Within HSE06, a substitutional Hf impurity at the Ti site (Hf(Ti)) (12-fold site) in trigonal MnP2Ti6 [P31m, trigonal] (1 out of 18) (remark: doubtful: the cells may differ in a second way, such as a distortion that only some of them made, so their differences needn't come from the stated change) is found to have a density of states within about 0.4 eV of the Fermi level of 0.434 states/eV per atom.
Within HSE06, tetragonal CCuKSi [P4mm, tetragonal] is found to have a calculated band gap of 1.15 eV.
Within HSE06, a neutral N vacancy defect (v(N)) in cubic CHfN3Ti3 [Pm-3m, cubic] (32-atom supercell, elemental reference states) (remark: doubtful: it includes the strain energy of another functional's geometry) is found to have a formation energy of 2.93 eV.
Within HSE06, trigonal O9ScSr3Ti2 [P-3m1, trigonal] is found to have a density of states within about 0.4 eV of the Fermi level of 0.335 states/eV per atom.
rhombohedral AlCo3Y2 [R-3m, rhombohedral] was studied in revTPSS, where its density of states within about 0.4 eV of the Fermi level equals 1.077 states/eV per atom.
A substitutional Sb impurity at the Se site (Sb(Se)) (site 2 of 2) in monoclinic Ag2HgSe3SiTe [Cm, monoclinic] (1 out of 12) was studied in r²SCAN+D4, where its substitution energy equals 1.32 eV.
the (11-20) rhombohedral Mg4PtSi2 surface [R-3m, rhombohedral] (thickness t = 11.0 Å) was studied in PBEsol, where its work function equals 4.00 eV.
the (001) tetragonal Cu4MnSe4 surface [I-42m, tetragonal] (thickness t = 5.6 Å) was studied in r²SCAN, where its work function equals 4.62 eV.
Within HSE06, rock-salt NpS is found to have a magnetic moment of 1.89 μB/atom.
Within MACE-MPA-0 (machine-learned potential), monoclinic Pd5Se2 [C2/c, monoclinic] is found to have a lowest optical phonon at the zone centre (negative if imaginary) of 33.22 cm⁻¹.
Within MGGAC, In2Al [C2/c] is found to have a calculated band gap of 0.00 eV.
A substitutional Cd impurity at the Cr site (Cd(Cr)) in A15 Cr3Ge (1 out of 24) was studied in PBEsol+DMFT, where its largest lasting moment of a d shell in the paramagnet equals 0.513 μB and its largest instantaneous moment of a d shell equals 2.052 μB.